First-principles data

According to DFT (r2SCAN), Cu2HgGeSe2S2 (Fmm2, No. 42) has a DOS effective mass md* of the conduction band of 0.087 m₀, a CB effective density of states at 300 K of 6.5e+17 cm^-3, an E_CB2 − E_CB1 of 1.97 eV, a hole mass of 0.95 m₀, a density of states effective mass of holes of 2.0 m₀ and a NV (300 K) of 7.2e+19 cm^-3.

At the r2SCAN+rVV10 level, BeSb2 (C2/c) shows a VB1–VB2 splitting of 0.00 eV.

According to DFT (r2SCAN), CaHfTiIr2 (I-4m2) has an incompressibility of 133 GPa.

At the DFT (r2SCAN) level, ZrNiIr2 (P4/mmm) shows an incompressibility of 252 GPa.

According to DFT (r2SCAN), La3Y4In4 (Immm, No. 71) has a net magnetization of 0.080 T and a spin polarization at the Fermi level of 38 %.

At the DFT (r2SCAN) level, SrRuGa6 (P4/mmm) shows a volume-normalised absorption cross-section of a small spherical particle in water over 400–700 nm of 18 μm²/μm³ and a volume-normalised absorption cross-section of a small spherical particle in water over 700–1350 nm of 4.6 μm²/μm³.

According to DFT (r2SCAN), YZnInS3 (Cmcm, No. 63) has a VB1–VB2 splitting of 0.83 eV.

According to DFT (r2SCAN), the 193Ir Mössbauer spectrum of CaFeIrP2 (I-4m2) has a δ(Ir) relative to metallic Ir of -0.17 mm/s.

At the DFT (r2SCAN) level, LaPdAu4 (F-43m) shows an intensity reflection coefficient at 450 nm of 53 %, an intensity reflection coefficient at 550 nm of 53 %, an intensity reflection coefficient at 633 nm of 57 % and an intensity reflection coefficient at 650 nm of 58 %.

According to r2SCAN with spin–orbit coupling, Rb3As2Br6Cl3 (P-3m1, No. 164) has a r2SCAN band gap with spin-orbit coupling of 2.12 eV.

According to r2SCAN+rVV10, C7H9FO3 (P2_12_12_1, No. 19) has a DOS effective mass md* of the conduction band of 10 m₀, a CB effective density of states at 300 K of 7.9e+20 cm^-3, an E_CB2 − E_CB1 of 0.00 eV, a hole mass of 28 m₀, a density of states effective mass of holes of 20 m₀ and a NV (300 K) of 2.2e+21 cm^-3.

At the hybrid DFT (HSE06) level, LiMoP2O7 (P2_1, No. 4) shows a calculated band-gap energy of 3.9 eV.

According to r2SCAN+U, Cs2KU2O7 (Cmcm, No. 63) has a shortest U–O distance of 1.95 angstrom, a shortest K–O distance of 3.01 angstrom and a shortest Cs–O distance of 3.10 angstrom.

At the DFT (r2SCAN) level, Y2CoGa (Amm2, No. 38) shows a ħω_p of 2.76 eV, a root-mean-square Fermi velocity of 2.57 ×10⁵ m/s, a product of resistivity and mean free path of 18.4 ×10⁻¹⁶ Ω m², a minimum plasma frequency of 2.09 eV, a largest principal plasma frequency of 3.41 eV and a ρλ along the most favorable axis of 13.2 ×10⁻¹⁶ Ω m².

At the DFT (r2SCAN) level, TiWGe (Pnma, No. 62) shows a ρλ along the worst axis of 24.5 ×10⁻¹⁶ Ω m².

According to DFT (r2SCAN), Zr2CuAu (P4mm, No. 99) (remark: metallic, and in good metals electrons carry most of the heat) has a Pugh's ratio B/G of 2.43, a speed of longitudinal sound waves of 4.53 km s⁻¹, a transverse sound velocity of 2.34 km s⁻¹, an average sound speed v_avg of 2.62 km s⁻¹, a ΘD of 294 K and a minimal lattice thermal conductivity (k_min) of 0.73 W/mK.